{"compound": "francium lithium tungsten oxide (FrLiWO4)", "space_group": "I-4", "system": "neutral point defect Li_{W}, supercell size: 28 atoms, reference: pure elements", "method": "r2SCAN meta-GGA", "remark": "doubtful: the cell's symmetry or starting geometry may have kept it from a lower structure", "E_f [eV]": 13.82}
{"compound": "Zr4MnRh3 intermetallic", "space_group": "P4/mmm", "system": "(110) facet, 6.8 Å thick film", "method": "DFT (PBEsol)", "remark": "doubtful", "DOS near EF (about ±0.2 eV) [states/eV per atom]": 0.915}
{"compound": "cadmium iodide", "system": "neutral point defect V_{Cd} in a sheet, 36-atom supercell", "method": "HSE12", "remark": "doubtful: the run may have ended in a false, metastable or unconverged electronic or spin state", "electron affinity (EA) [eV]": 5.97}
{"compound": "scandium selenide (Sc3Se)", "space_group": "Pnma", "system": "neutral point defect V_{Se}, supercell of 32 atoms, under selenium-rich conditions", "method": "DFT-LDA", "remark": "doubtful: it includes the strain energy of another functional's geometry", "E_f [eV]": 4.70}